Calculated properties

compound	system	method	remark	result
otherwise H-terminated Si(111)	band of the antisymmetric deformation of BH3 bonded to Si (the higher in wavenumber of 2 such; one mode per cell) at the reacting site after the step B2H6(g) → BH3* + BH3(g) (at two neighbouring top atoms (bare Si and bare Si)), 1.2 nm² surface cell	r²SCAN+rVV10	not checked against measurements; the product may have lower forms	absolute IR intensity A per cell (E-field perpendicular to the surface) 0.0 km/mol
low-cristobalite SiO2(101) (single-silanol coverage: 4.9 nm⁻²)	band of the antisymmetric C-H stretch of CH3 bonded to N (the lower in wavenumber of 2 such; 7 modes per cell) at the reacting site before the step O-Mo(NMe2)3* → O-MoH(NMe2)2* + MeN=CH2 (earlier: Mo(NMe2)4 binds at O-H and loses NMe2 as HNMe2), 1.6 nm² surface cell	DFT-PBEsol	not checked against measurements	absolute IR intensity A per cell (E-field perpendicular to the surface) 49 km/mol
bare aluminum (111) substrate	band of the Hf-N stretch of N bonded to two C and Hf (mixed with the rock of CH3 bonded to N; 2 modes per cell) at the reacting site after the step Hf(NMe2)4 → Hf(NMe2)3* + NMe2*, 1.1 nm² surface cell	rev-vdW-DF2	not checked against measurements; the product may have lower forms	absolute IR intensity A per cell (E-field perpendicular to the surface) 5.0 km/mol
amorphous Si3N4 surface terminated with 4.3 NH2 and 4.3 NH groups per nm²	band of the rock of CH3 bonded to N (the 3rd highest in wavenumber of 4 such; 3 modes per cell) at the reacting site after the step N-H* + Hf(NMe2)4 → N-Hf(NMe2)3* + HNMe2, 1.2 nm² surface cell	rev-vdW-DF2	not checked against measurements; one small patch, and a learned potential made the glass; the product may have lower forms	absolute IR intensity A per cell (E-field perpendicular to the surface) 1.6 km/mol
monoclinic HfO2(001) after amination, bearing bridging NH2 at 3.8 nm⁻² and bridging OH at 3.8 nm⁻²	band of the bend of NH bonded to two Hf and Si (the higher in wavenumber of 2 such; one mode per cell) at the reacting site after the step N-H* + SiMe3(NMe2) → N-SiMe3* + HNMe2, 1.1 nm² surface cell	DFT-PBEsol	not checked against measurements; the product may have lower forms	absolute IR intensity A per cell (E-field perpendicular to the surface) 31 km/mol
amorphous InGaZnO4 slab bearing 6.9 OH per square nanometer of surface	band of the Ga-O stretch of OH bonded to Ga (one mode per cell) at the reacting site after the step O-SiH2(NHtBu)* + H2O → O-SiH2(OH)* + tBuNH2 (earlier: SiH2(NHtBu)2 binds at O-H and loses NHtBu as tBuNH2), 1.2 nm² surface cell	DFT-PBEsol	not checked against measurements; one small patch, and a learned potential made the glass; the product may have lower forms; rough, from few k-points	per-cell infrared absorption intensity summed over x and y in the surface plane 120 km/mol
bare copper (111) substrate	band of the in-plane vibration of H bonded to three Cu (2 modes per cell) at the reacting site after the step EtSH → SEt* + H* (EtSH dissociates at a bond to H), 0.9 nm² surface cell	r²SCAN+rVV10	not checked against measurements; the product may have lower forms	absolute IR intensity A per cell (E-field perpendicular to the surface) 0.2 km/mol
AlN(10-10) passivated with one NH2 group on every outermost Al and one H atom on every outermost N	band of the bend of NH bonded to three Al (the 3rd highest in wavenumber of 3 such; 2 modes per cell) at the reacting site after the step N-H* + N-Hf(NH2)3* → (N)2Hf(NH2)2* + NH3 (earlier: HfCl4 binds at N-H and loses Cl as HCl, then NH3 replaces the grafted group's Cl with NH2, releasing HCl (three times)), 0.9 nm² surface cell	DFT-PBEsol	not checked against measurements; the product may have lower forms; rough, from few k-points	per-cell infrared absorption intensity summed over x and y in the surface plane 400 km/mol
bare rhodium (111) substrate	band of the symmetric B-F stretch of F bonded to B (one mode per cell) at the reacting site before the step F* + BF2* → BF3 (earlier: BF3 dissociates at its bond to F), 1.0 nm² surface cell	rev-vdW-DF2	not checked against measurements	absolute IR intensity A per cell (E-field perpendicular to the surface) 130 km/mol
hydroxylated (1-102) face of α-Al2O3 with 4.1 singly coordinated and 4.1 multiply coordinated OH groups per nm²	band of the bend of OH bonded to three Al (the 3rd highest in wavenumber of 4 such; one mode per cell) at the reacting site after the step O-H* + SiMe3(NMe2) → O-SiMe3* + HNMe2, 1.2 nm² surface cell	rev-vdW-DF2	not checked against measurements; the product may have lower forms	absolute IR intensity A per cell (E-field perpendicular to the surface) 15 km/mol
bare Mo(110)	band of the symmetric Mo-C stretch of C bonded to two C and two Mo (mixed with the symmetric Mo-C stretch of CH bonded to two C and two Mo; skeletal bend at CH bonded to two C and two Mo; one mode per cell) at the reacting site after the step C5H5* → C5H4* + H* (earlier: Cp is adsorbed alone), 1.1 nm² cell	r²SCAN+rVV10	not checked against measurements; the product may have lower forms	absolute IR intensity A per cell (E-field perpendicular to the surface) 0.5 km/mol
bare monoclinic ZrO2(-111)	band of the skeletal bend at N bonded to two C and two Zr (mixed with the rock of CH3 bonded to N; the higher in wavenumber of 2 such; one mode per cell) at the reacting site after the step SiMe3(NMe2) → SiMe3* + NMe2*, 1.3 nm² cell	rev-vdW-DF2	not checked against measurements; the product may have lower forms	absolute IR intensity A per cell (E-field perpendicular to the surface) 2.6 km/mol
bare ruthenium (0001) substrate	band of the antisymmetric Ru-N stretch of N bonded to two C and two Ru (mixed with the skeletal bend at N bonded to two C and two Ru; one mode per cell) at the reacting site after the step NMe2* → MeN=CH2* + H* (earlier: NMe2 is adsorbed alone), 1.0 nm² surface cell	r²SCAN+rVV10	not checked against measurements; the product may have lower forms	absolute IR intensity A per cell (E-field perpendicular to the surface) 0.0 km/mol